First-principles data

formula & space group & theory & result \\
\hline
NpCa₂O₄ & Pbam & r2SCAN meta-GGA & electron effective mass for density of states calculations 8.9 m₀; effective density of states for electrons at T = 300 K 6.7e+20 cm⁻³; gap to the next-higher conduction band in the same spin channel 0.00 eV; effective mass of holes 21 m₀; valence-band density-of-states effective mass 18 m₀; N_v at 300 K 2e+21 cm⁻³ \\
ZnIrFeV & F4̄3m & r2SCAN meta-GGA & D(E_F) with spin-orbit interaction 0.73 per eV per atom; binding energy per atom relative to free atoms (SOC included) 4.54 eV atom⁻¹ \\
Pb2Hg4O(NO3)6 & Fd-3m & r2SCAN meta-GGA & bulk-to-shear modulus ratio 4.65; longitudinal speed of sound 3.03 km s⁻¹; sound velocity v_T (shear mode) 1.24 km s⁻¹; Debye-averaged speed of sound 1.40 km s⁻¹; θ_Debye 169 K; minimum lattice thermal conductivity κ_min 0.50 W/(m·K) \\
InPtY₄Ge₄ & C2/m & r2SCAN meta-GGA & calculated VBM–CBM gap 0.00 eV \\
NpCa₃Na₂O₆ & C2/m & r²SCAN shifted to the HSE06 gap & n_b(589 nm) 1.82; refractive index for 589 nm light polarised at an angle of 9° to the a-axis 1.83; refractive index (589 nm, nearly ⊥ ab plane) 1.87 \\
Bi₂PuLi₂Na & P3̄m1 & r²SCAN+rVV10 & 6d orbital population per Pu atom (occupied states) 2.1; 5f orbital population per Pu atom (occupied states) 5.5; occupied Pu 5f band centre relative to E_F -1.25 eV; 6s orbital population per Bi atom (occupied states) 1.6; occupied Bi 6s band centre relative to E_F -10.60 eV; 6p orbital population per Bi atom (occupied states) 4.2 \\
ZnCoAs & P4/nmm & r2SCAN meta-GGA & V_zz(Co) -2.27 ×10²¹ V/m²; quadrupole asymmetry parameter for cobalt 0.00; size of the Co NMR quadrupolar coupling C_Q 23.1 MHz; highest ν_NQR(Co) 4.95 MHz; V_zz(Zn) -4.07 ×10²¹ V/m²; quadrupole asymmetry parameter for zinc 0.00 \\
OsCaO₃ & Pnma & r2SCAN meta-GGA & net spin moment 0.00 μB/atom \\